Calculated properties

LDA gives α-cristobalite GeO2 [P41212] a mean electron effective mass of 0.43 electron masses. HSE gives KLiCdSe2 [C2/m] a mean electron effective mass of 0.23 electron masses. GGA-PBEsol predicts that Tl2SeCl4Br2 [I4/mmm] (+3% biaxial strain in the (001) plane) has a mean electron effective mass of 0.43 electron masses. HSE gives Na2SiSe3 [Cmc21] (+1% biaxial strain in the (001) plane) a mean electron effective mass of 0.30 electron masses. HSE06+D3 gives ethanedinitrile [Pbca] (at 1 GPa) a mean electron effective mass of 1.95 electron masses. r²SCAN gives LiTaF6 [P42/mcm] a mean electron effective mass of 3.59 electron masses. r²SCAN gives BaAg2SiS3Se [P21] a mean electron effective mass of 0.23 electron masses. mBJ gives C10H12O8 [P-1] (at 3 GPa) a mean electron effective mass of 5.66 electron masses. vdW-DF3-opt1 gives Ga4AlP2As3 [Imm2] (+2.4% biaxial strain in the (010) plane) a mean electron effective mass of 0.05 electron masses. r²SCAN gives MgCdHg2Se4 [R3m] (remark: doubtful: the gap is so narrow that the bands may be inverted) a mean electron effective mass of 0.03 electron masses. r2SCAN+D3(BJ) predicts that tellurium tetraiodide [I41/amd] (+0.75% uniaxial strain along [001]) has a mean electron effective mass of 1.11 electron masses. r2SCAN+D3(BJ) predicts that C4H9NO2Se [P-1] (+0.5% uniaxial strain along [010]) (remark: doubtful) has a mean electron effective mass of 2.12 electron masses.